| Formula | Space group | Case | Theory | Density of electronic states g(E) within roughly 0.4 eV on either side of the Fermi level [states/eV per atom] |
|---|---|---|---|---|
| Ta4NbC5 | I4/mmm | N substituting for C (next to 6 Ta), 20% N | PBE | 0.343 |
| Zr4Al2CN | No. 164 | Ta replacing Zr (Ta(Zr)) (next to 3 N), substituted fraction x = 1/16 | PBEsol | 0.388 |